Calculated properties

r²SCAN+rVV10 gives a Cl atom (bonded to 3 Ru of the surface) of reacted SiH2Cl2 (split into ClHSi (on O and Ru), H (on Ru) and Cl (on Ru)) on Ru(0001), with a quarter layer of O in hcp hollows (2×2) (coverage 0.99 per nm²) (remark: other products may be lower) a d_min(Cl_ads–Ru_surf) of 2.45 angstrom, a maximum Cl–Ru bond distance to the substrate of 2.51 angstrom and a height relative to the topmost heavy atom of the surface before adsorption of 0.8 angstrom.